Computed values

Calculations on the (010) surface of Al3P2As in Imm2 (11.8 Å film) with PBE0@PBE yield a calculated smallest direct gap of 2.968 eV.
With PBE0@PBE, we obtain for rock-salt MgO(1 1 0) (14.9 Å thick film) a calculated smallest direct gap of 4.505 eV. Measurements on bulk MgO (Fm-3m) find a band gap of 7.8 eV (direct).
Calculations on thortveitite-type In₂Si₂O₇(1 1 0) (15.6 Å thick film) with DFT (PBEsol) yield a calculated smallest direct gap of 2.552 eV.
Calculations on a 2D sheet of LiO₄I in I4₁/a (4L) with HSE06@PBE yield a calculated smallest direct gap of 3.753 eV.